{"compound": "N-doped ZnTe (F-43m, 6.25% of Te sites substituted, 1.1×10²¹ cm⁻³)", "system": "regular array of uncharged dopant atoms, r2SCAN+rVV10-optimized cell of the undoped host, spin-orbit effects omitted", "method": "HSE06 on r2SCAN geometries", "remark": "not checked against measurements", "conduction band energy at the L point with respect to the CBM in the pristine host [eV]": 0.398, "conduction valley shift (EL − Ec)_doped − (EL − Ec)_undoped [eV]": 0.511}
{"compound": "Tl-substituted SiGe (F-43m, 1.56% Tl occupancy on the Si site, 3.7×10²⁰ cm⁻³)", "system": "ordered alloy, periodic dopants in charge state q = 0, undoped lattice parameters from r2SCAN, w/o SOC", "method": "TASK on r2SCAN geometries", "remark": "not checked against measurements", "conduction band energy at the L point with respect to the CBM in the pristine host [eV]": 0.541, "conduction valley shift (EL − Ec)_doped − (EL − Ec)_undoped [eV]": -0.010}